Within r2SCAN, N on O's site in amorphous In-Ga-Zn oxide (In:Ga:Zn = 4:1:1) (at an O site originally bonded to In at 2.04 Å, In at 2.09 Å, In at 2.12 Å) (remark: a learned potential made the glass; not checked against measurements, and a related check on crystals missed; one site in one model) is found to have a trap level Et − Ev (+/-) of 1.22 eV.
Within rev-vdW-DF2, the band of the N-H stretch of hydrogen-bonded NH2 bonded to Hf and Si (one mode per cell) at the reacting site before the step N-H* + N-HfCl3* → (N)2HfCl2* + HCl (earlier: HfCl4 binds at N-H and loses Cl as HCl) on β-Si3N4(0001) with 6.0 NH2/nm² and 6.0 NH/nm² (1.5 nm² surface cell) (remark: not checked against measurements) is found to have an IIR per cell (E ⊥ surface) of 29 km/mol.